P on In's site near the interface of Al2O3 on In-terminated InP(001), 0.4 Å into the InP from interface 1, the upper cation-terminated (001) face of InP against Al2O3, at a site bonded to 3 O + 2 P; r²SCAN (remark: one site in one model; one charge is only metastable; a charge may be bound only by the small cell; the same calculation in HSE06 missed its lab check); E(0/-1) − EV, with EV of InP: 1.57 eV; E(0/-2) − EV, with EV of InP: 1.41 eV